| Crystal | Symmetry | Case | Method | Remark | Formation energy [eV per atom] |
|---|---|---|---|---|---|
| trigonal In5GaP6 | P3m1 | - | PBEsol | - | -0.21 |
| rhombohedral CaY2ZrO6 | R3 | - | GAM | - | -3.00 |
| cubic Ba4Ni | Pm-3m | - | HSE06 | - | 0.03 |
| trigonal ordered Sn2CdS1.5Te1.5 | P3m1 | - | PBEsol | - | -0.35 |
| KLaTi2O6 | C2/m | - | PBEsol | - | -3.09 |
| Ag5In3 | C2/m | - | PBEsol | doubtful: the cells may differ in a second way, such as a distortion that only some of them made, so their differences needn't come from the stated change | -0.04 |
| orthorhombic LaScPtFeZn4 | Amm2 | - | r2SCAN+rVV10 | - | -0.34 |
| Ba5Ga6 | P-6m2 | - | rev-vdW-DF2 | doubtful: it includes the strain energy of another functional's geometry | -0.45 |
| rhombohedral In7P4As3 | R3m | R3m ordering, 14% unlike pairs | r2SCAN | - | -0.37 |
| trigonal Ba3FeNb2O9 | P-3m1 | - | r2SCAN | - | -2.98 |
| trigonal Ca3Au2Mg2Sb4 | P-3m1 | - | SG4 | - | -0.73 |
| cubic K3SbO4 | P-43n | - | MACE-MPA-0 (machine-learned potential) | - | -1.70 |
| trigonal ordered Ti0.5Zr0.5S1.75Se0.25 | P3m1 | - | rev-vdW-DF2 | - | -1.51 |
| monoclinic TiPtS2Se2 | Pm | - | MACE-MPA-0+D3(BJ) (machine-learned potential) | - | -0.78 |
| orthorhombic ordered In0.25Al0.5Ga0.25P0.75Sb0.25 | Ima2 | - | r2SCAN | - | -0.43 |
| cubic ScNi2Cd | Fm-3m | - | WC | doubtful: it includes the strain energy of another functional's geometry | -0.31 |
| rhombohedral SnNS3 | R-3 | - | r2SCAN+rVV10 | - | 0.20 |
| cubic Cu7Sn | Fm-3m | - | r2SCAN-L | - | 0.06 |
| monoclinic Mo2Ir3Co3 | Pm | - | r2SCAN | - | -0.17 |
| trigonal Ge3Si8C | P3m1 | - | HSE06 | doubtful: it includes the strain energy of another functional's geometry | 0.23 |
| cubic CaAlF6 | Fm-3m | - | r2SCAN+D4 | doubtful: it includes the strain energy of another functional's geometry | -3.43 |
| Y4AgZn | P4/mmm | - | r2SCAN | - | -0.23 |
| tetragonal ordered TlLiSe0.5Te0.5 | P4mm | - | WC | doubtful: it includes the strain energy of another functional's geometry | -0.66 |
| tetragonal Au3Bi | I4/mmm | - | r2SCAN | - | 0.12 |